Calculated properties

| Compound | Symmetry | System | Theory | Remark | Result |
|---|---|---|---|---|---|
| SiH2I2 on Si-precovered (14.4 Si/nm²) Ru/Si-terminated CsCl-type RuSi(110) | - | supercell area of 0.97 nm² | optB88-vdW//rev-vdW-DF2 | the same calculation in rev-vdW-DF2 missed its lab check on clean surfaces; it may split as it lands; it binds differently on the clean surface | ΔΔE_ads vs. clean surface (positive = weaker binding) 1.07 eV |
| α-cristobalite SiO2(101) surface with 4.9 single silanol groups per nm² | - | band of the O-H stretch of weakly hydrogen-bonded OH bonded to Si (the lower in wavenumber of 2 such; one mode per cell) at the reacting site before the step O-HfI3* + NH3 → O-HfI2(NH2)* + HI (earlier: HfI4 binds at O-H and loses I as HI), 1.6 nm² surface cell | rev-vdW-DF2 | - | mean internuclear distance r of the bonds taking part in the stretch 0.982 angstrom |
| a-HfO2 (6.7 OH/nm²) | - | surface Hf atom (bonded to 6 O and H; 3.8 Å below the adsorbate-free surface's top heavy atom; one of 2 alike) beside intact adsorbed BH3, surface coverage 0.84 nm⁻² | r2SCAN ΔSCF on r2SCAN+rVV10 geometries | its lab check passed, but had no case like this; one small patch, and a learned potential made the glass; less sure for a transition metal in a compound | Hf 4f7/2 binding energy shift relative to the substrate peak 0.00 eV; Hf 4f7/2 core-level shift excluding final-state screening, relative to the same line of the substrate -0.06 eV; final-state contribution to the Hf 4f7/2 core-level shift relative to the substrate peak 0.06 eV |
| amorphous GaZnO_x (Ga/Zn = 5/1) | - | O atom (bonded to 2 Ga and 1 Zn; to 3 Ga and 1 Zn without the defect; 3.21 Å from the defect) at interstitial H (charge -1; as H on metal; nearest metals Zn at 1.7 Å, Ga at 1.7 Å, Ga at 2.6 Å, Ga at 2.6 Å and Ga at 3.3 Å) | LAK on r2SCAN geometries | such values missed their lab check; a learned potential made the glass; usually not the lowest form at this charge | ¹⁷O quadrupolar coupling constant C_Q -2.67 MHz |
| wurtzite-phase Ga0.67Sc0.33N (0001) layer between two grounded Ni-terminated NiAl (001) contacts | - | 8-cation-layer monodomain film, minority cations ordered in zigzag chains, sharp interfaces, CsCl-structure NiAl electrodes strained to the film lattice | PBEsol on r2SCAN+rVV10 geometries | not checked against measurements | E⊥ in the film (normal to the film plane, negative if opposing P) -2.1 MV/cm |
| reaction NiCp(NO)* → Ni(NO)* + (Cp)* on Ni/Si-terminated NiSi(111) precovered with 2.6 H per nm² | - | supercell area of 1.16 nm² | r2SCAN+rVV10//rev-vdW-DF2 | the same calculation in rev-vdW-DF2 missed its lab check on clean surfaces' barriers; DFT didn't follow the whole path | energy barrier for the surface reaction from the adsorbed initial state 1.21 eV; ETS − E(gas-phase reactant) -1.63 eV; change in transition-state energy from the clean surface, with both energies relative to the gas 0.39 eV |
| an extra Co atom in amorphous silicon oxycarbide with 9% C and no H | - | charge 0, mean over cells' lowest sites | DD-PBE0 on r2SCAN geometries | not checked against measurements; the glass is a bond-switching model; this method may prefer other sites | E_sol (ref. free Co atom) -1.43 eV |
| prereaction complex for the insertion Al(CH3)2Cl(g) + GeH2(g) → Al(GeH2CH3)(CH3)Cl(g) | - | total electron spin 0 | ωB97X-D3(BJ) | - | ΔS(298 K, 1 bar) relative to separated reactants -160.8 J/(mol K); bond length d_Cl–Ge of the additional bond between the two reacting species 2.38 angstrom; Mayer bond order of the extra chlorine–germanium bond connecting the two reactant fragments 0.59; q_Hirshfeld (first reactant fragment) -0.05 e |
| (111)-oriented Si slab with each top Si atom singly terminated by H | - | one impact of a neutral 25 eV Ar atom, normal incidence, aimed 0.1 Å from the highest Si atom, on a line passing 0.10 Å from an H 1.5 Å above the top and 0.10 Å from an Si at the top, slab at 0 K, depths below the host's highest atom, negative above it | r2SCAN molecular dynamics | one trajectory, not a mean | distance of the incident particle from the nearest target atom 35.1 fs into the simulation 1.99 angstrom; distance of the incident particle from the nearest target atom 46.7 fs into the simulation 2.07 angstrom; distance of the incident particle from the nearest target atom 112.8 fs into the simulation 3.17 angstrom; distance of the incident particle from the nearest target atom 195.2 fs into the simulation 2.96 angstrom; distance of the incident particle from the nearest target atom 273.1 fs into the simulation 3.30 angstrom; distance of the incident particle from the nearest target atom 308.8 fs into the simulation 3.83 angstrom |
| Sr(C2H5O7P2)(H2O)7⁻ (aq) | - | dodecahedral, singlet, ligand bound by 1 phosphoryl O, protonated at alcohol O and phosphoryl O; ligand, in any protonation state: 1-hydroxyethane-1,1-diphosphonate | ωB97M-V/SMD//B3LYP-D4 with no outer waters | - | ε_HOMO -9.450 eV; energy of the lowest unoccupied molecular orbital (which may be diffuse) 0.454 eV; ΔE_solv (continuum model) -579.4 kJ mol⁻¹; dipole moment relative to the centre of mass 38.36 D |
| the reaction Ir(CH2CHCHCH2)(Cp)* → Ir(cyclo[CCHCHCHCH])(CH2CHCHCH2)* + H* on Ir(211) precovered with 1.6 (Cp) per nm² | - | 1.82 nm² cell | optB88-vdW//rev-vdW-DF2 | the same calculation in rev-vdW-DF2 missed its lab check on clean surfaces' barriers; the barrier may be too high, as the path starts above the reactants' lowest state | energy barrier for the surface reaction from the adsorbed initial state 1.11 eV; ETS − E(gas-phase reactant) -2.74 eV; change in transition-state energy from the clean surface, with both energies relative to the gas 1.20 eV |
| gaseous Sn(iPr)(NMe2)3 | - | name: tris(dimethylamido)(isopropyl)tin | binary-encounter-Bethe (BEB) theory on G0W0 levels//ωB97X-D3(BJ) | not checked against measurements | total electron ionization cross section at 50 eV 37.9 Å²; total electron ionization cross section at 70 eV 39.8 Å²; total electron ionization cross section at 100 eV 38.3 Å²; total electron ionization cross section at 200 eV 30.0 Å²; total electron ionization cross section at 500 eV 17.4 Å²; total electron ionization cross section at 1000 eV 10.5 Å² |
| NH2/NH-terminated a-Si3N4 (4.3 NH2 nm⁻², 4.3 NH nm⁻²) | - | etch step (*N)2(*NH)Si(OH) + H2O(g) → (*N)2Si(OH)2···*NH2 (H2O adding across the Si-N back bond (to *NH)), at the reacting Si, whose initial neighbours O, N, N and N sit at 1.64, 1.71, 1.79 and 1.86 Å, lateral cell area 1.16 nm² | HSE06-D3(BJ)//r2SCAN+rVV10 | not checked against measurements; its edge-sharing tetrahedra may be unusually reactive; one patch of a glass that a learned potential made; one site of one small amorphous model; other bonds change too; the surface is metastable, as it has a lower form | energy of reaction (infinitely separated reactants to product) -1.08 eV |
| amorphous GaZnO_x (Ga/Zn = 1/1) | - | O atom (of a hydroxyl; neighbours Ga at 1.85 Å (which has 4 O), Zn at 1.97 Å (4 O); H at 0.971 Å; 0.97 Å from the defect) at interstitial H (charge +1; as a hydroxyl; nearest metals Ga at 2.4 Å, Zn at 2.6 Å, Ga at 2.7 Å, Zn at 2.9 Å and Ga at 3.1 Å), 1 eV smearing, energy calibration from the experimental ZnO peak position | r2SCAN with a full core hole | such values missed their lab check; a learned potential made the glass | oxygen K-edge photoabsorption onset (defined by σ reaching 0.25 Mb) 534.15 eV; centre of gravity of the oxygen K-edge X-ray absorption spectrum over 528–548 eV 539.44 eV; O K-edge absorption peak energy (single peak) 537.0 eV |
| bare p(2×2) reconstruction of Ge(100), dimers buckled | - | reaction SiCl3* → SiCl2* + Cl* (further dissociation; following Si2Cl6 → SiCl3* + SiCl3*; the grafted Si is bonded to one Ge of the surface; SiCl3 = trichlorosilyl), 1.28 nm² supercell | rev-vdW-DF2//r2SCAN+rVV10 | not checked against measurements; the saddle may be that of another motion | Ea 1.02 eV; reverse reaction barrier 0.82 eV |
| the reaction C2H5* → CH3* + CH2* on Al-terminated NiAl(100) | - | - | optB88-vdW//rev-vdW-DF2 | not checked against measurements | reaction energy at infinite separation of the adsorbed species -0.67 eV |
| a-In–Ga–Zn–O with cation ratio In:Ga:Zn = 2:1:3 | - | O atom (bonded to 2 In and 1 Ga at 1.84 to 2.17 Å), quenched sample no. 3, free of defects | r2SCAN with semicore states | such values missed their lab check; a learned potential made the glass | ¹⁷O quadrupolar coupling constant C_Q 5.20 MHz |
| Si(001)/SiO2/Hf0.5Zr0.5O2 stack | - | Si atom (bonded to 4 O at 1.60 to 1.68 Å; 4.1 Å from the defect's centre; 0.9 Å into the amorphous SiO2 from the SiO2/Hf0.5Zr0.5O2 interface nearest the channel's lower face) at interstitial H (charge +1; 1.2 Å into the amorphous SiO2 from the SiO2/Hf0.5Zr0.5O2 interface nearest the channel's lower face) in a stack | HSE06 ΔSCF | atoms' shifts narrowly missed their lab check; one small model of the interface; the frozen core made Si's shifts 12% too large in test molecules | change in the same atom's Si 2p binding energy on introducing the defect 0.30 eV |
| (110) surface of α-PdCl2 | - | reaction Pd(THF)2* + 2 Cl* → Pd vacancy + PdCl2(THF)2(g) at a top Pd atom (originally bonded to 4 Cl), 1.55 nm² supercell | rev-vdW-DF2//r2SCAN+rVV10 | not checked against measurements; a state may be metastable | E_des(etch product) 2.93 eV |
| gaseous TeH(NMe2) | - | name: (dimethylamido)hydridotellurium | r2SCAN-D4//ωB97X-D3(BJ) | not checked against measurements; the ion is at best metastable | IP_ad 7.28 eV |
| oxygen vacancy (V_O) in amorphous indium silicon oxide with In:Si = 14:1 | - | per-site values, averaged | HSE06 (relaxed in HSE06) | a learned potential made the glass; not checked against measurements; the RPA puts such levels lower in energy; leaves out sites that trap nothing, so probably too deep for the whole film; some of its traps are shallow in r2SCAN, and may ionise in a larger cell | transition level (2+/0) below Ec -0.67 eV; thermodynamic transition level ε(+2/0) measured downwards from the CBM, after any downhill hop in each charge state -0.71 eV; (+2/0) level depth below EC, both charge states fixed at one site -0.37 eV |
| a-In–Ga–Zn–O with cation ratio In:Ga:Zn = 5:1:6 | - | Zn atom (bonded to 4 O; 2.45 Å from the defect) at interstitial H (charge -1; as a hydroxyl; nearest metals Zn at 2.4 Å, In at 2.4 Å, Zn at 2.4 Å, In at 2.5 Å and Zn at 2.9 Å) | LAK on r2SCAN geometries | such values missed their lab check; a learned potential made the glass; the structure isn't a minimum in HSE06; it may ionize in a larger cell; metals trap two of the electrons, and in HSE06 such forms are almost never as stable as charge +1 | C_Q(⁶⁷Zn) 27.8 MHz |
| cyclo[CH(SiH3)CHCHCHCH]/Mo5Si3(110) adsorption system (Si-terminated surface) | - | - | rev-vdW-DF2 | some starts fell apart, so it may be short-lived | ΔE_ZPE upon adsorption -0.03 eV; net Bader charge of the adsorbate -1.50 e; ΔΦ upon adsorption (1 adsorbate per 1.01 nm²) -0.66 eV; upper end of the adsorbate's harmonic vibrational spectrum 3096 1/cm |
| clean Mo(110) | - | band of the wag of NH2 bonded to Mo and N (one mode per cell) at the reacting site after the step N2H4 → NHNH2* + H* (N2H4 dissociates at a bond to H), 1.1 nm² surface cell | rev-vdW-DF2 | such values missed their lab check in r2SCAN+rVV10; the product may have lower forms | ν̃_harm 1045 1/cm |
| a-In–Ga–Zn–O with cation ratio In:Ga:Zn = 2:3:1 | - | O atom (neighbours Ga at 1.88 Å (which has 5 O), Ga at 1.89 Å (5 O), In at 2.21 Å (6 O)), defect-free, melt-quenched sample 6, broadened by 1 eV, energy scale aligned to the experimental peak of ZnO | r2SCAN with a full core hole | not checked against measurements; a learned potential made the glass | σ_peak (O K-edge absorption, 1st of 2 peaks) 1.29 Mb; maximum cross-section σ_max of O K-edge absorption peak 2 of 2 0.70 Mb |
| amorphous Al2O3 capacitor with Mo(110) electrodes and 6.2 excess O atoms per nm² | - | Mo atom (bonded to 1 O at 2.06 Å and 9 Mo at 2.59 to 3.24 Å; 4.3 Å from the defect's centre; in the electrode's outer plane) at N on O's site (1.0 Å outside the electrode's outer plane) in a stack | PBEsol ΔSCF on r2SCAN geometries | atoms' shifts narrowly missed their lab check; one small model of the interface; the stack has a lower, rebuilt form; includes a wider rearrangement of the stack; atoms move off their sites | Mo 3d5/2 CEBE (zero at EF, scale calibrated to one measured line) 228.05 eV; Mo 3d BE shift vs. the mean BE inside the defect-free electrode -0.08 eV; molybdenum 3d chemical shift excluding final-state screening, referred to the average photoemission line inside the electrode when the defect is not present -0.03 eV; Mo 3d BE shift due to core-hole screening, relative to the mean line inside the electrode with the defect absent -0.05 eV |
| HfN | Fm-3m, No. 225 | unsupported (100) film with a thickness of 1.35 nm, made, conduction along [011] at 300 K, 6 atomic planes thick | PBEsol + non-self-consistent spin-orbit coupling on rescaled r2SCAN geometries | not checked against measurements | ballistic conductance per unit width at E − EF = -0.2 eV 16.0 G₀/nm; ballistic conductance per unit width at E − EF = -0.1 eV 15.5 G₀/nm; ballistic conductance per unit width at E − EF = +0.1 eV 16.1 G₀/nm; ballistic conductance per unit width at E − EF = +0.2 eV 16.5 G₀/nm |
| a single Sb adatom on Pd(111) | - | - | transition-state theory on RPBE with PBEsol's prefactor | the same calculation in r2SCAN+rVV10 missed its lab check on barriers; the slab's magnetism may be an artefact; only a scale, as the barrier is under 3 kT | k_hop per path along the easiest direction (T = 250 °C) 1.6e+11 s⁻¹; k_hop per path along the easiest direction (T = 400 °C) 2.8e+11 s⁻¹ |
| MoSi2 | I4/mmm, No. 139 | vacancy-assisted Zr migration, occupying the Mo lattice site, associated with a missing Mo atom | r2SCAN | - | net Bader charge of the Zr atom in the transition state 1.17 e; magnetic moment of Zr at the transition state 0 μB; V_rel (saddle point) 14.8 Å^3; shortest Zr–Si separation in the transition-state geometry 2.56 angstrom; shortest Zr–Mo separation in the transition-state geometry 3.22 angstrom |
| the reaction TaHCp2* → TaH(Cp)* + (Cp)* on N-terminated ε-TaN(10-11) | - | - | rev-vdW-DF2 | - | dTS(Ta-C), breaking bond 2.73 angstrom; absolute value of the transition-state imaginary frequency, frozen slab 75 1/cm; Bader charge on the adsorbate in the transition state (net) -0.28 e; zero-point energy correction to the forward activation energy 0.03 eV |
| wurtzite AlN | - | Zn-Zn pair (Zn_Al–Zn_Al), charge 0, spin 1, about Cs symmetry, nucleus: N with 3 Al at 1.85 to 1.89 Å and 1 Zn at 1.97 Å, 3.24 Å from the atom with the most spin, mean of 2 alike | r2SCAN on HSE06 geometries | sensitive to the k-mesh; in a test radical the isotropic part was over 25% off the all-electron value | ¹⁴N isotropic hyperfine coupling constant 2.25 MHz; ¹⁴N anisotropic hyperfine constant b (A∥ = a + 2b) 1.80 MHz |
| polar Pca2₁ phase of ZrO2 with 6.25 cat.% Ga and compensating vacancies on 1.56% of O sites | - | (001) layer under equibiaxial strain of 0%, one Zr30Ga2O63 special quasi-random cell, domain-wall-free switching through Pbcm with oxygen displaced across the cation layers | LDA | not checked against measurements | polarization switching barrier 125.3 meV per formula unit; end-point energy difference of the switching path (final minus initial) at fixed dopant arrangement 9.8 meV per formula unit; spontaneous polarisation along c, taken as half the switched charge 71.2 μC/cm² |